Simulation summary

compound & symmetry & theory & refractive index for 589 nm light polarised parallel to the a-axis & refractive index along the b axis at 589 nm & refractive index n in the crystallographic c direction at λ = 589 nm \\
\hline
KGdHgS3 & Cmcm & r²SCAN+rVV10 shifted to the HSE06 gap & 2.46 & 2.35 & 2.57 \\